Calculated properties

When monoclinic MgCd2Zn3O6 in Cm (+3.6% biaxial strain in the (100) plane) is calculated with r2SCAN, the CBM effective mass is 0.18 mₑ.

We ran PBE on hexagonal WMoS4 in P-6m2 (+1% biaxial strain in the (0001) plane) (remark: doubtful) and found that its CBM effective mass is 0.67 mₑ.

When YAlO3 in C2/m is calculated with PBE, the CBM effective mass is 2.80 mₑ.

When rhombohedral Na2Hf3Cl8 in R3m (on the lattice of Na2Ti3Cl8) is calculated with PBEsol (remark: doubtful: the gap is so narrow that the bands may be inverted), the CBM effective mass is 0.99 mₑ.